crystal	symmetry	system	functional	upper cut-off frequency enclosing 50% of the integrated spectral thermal conductivity κ(ω) [cm-1]	upper cut-off frequency enclosing 90% of the integrated spectral thermal conductivity κ(ω) [cm-1]
Sr$_{2}$FeO$_{3}$Br	P4/nmm, #129	at 600 K	r2SCAN+U+rVV10	64	332
AlBS3	Cmc21	at 600 K	r2SCAN+rVV10	82	225
La3ZnAlS7	No. 173	at 600 K	r2SCAN meta-GGA	36	99
Lu(SeO$_{3}$)Cl	Pnma, #62	at 300 K	r2SCAN meta-GGA	45	135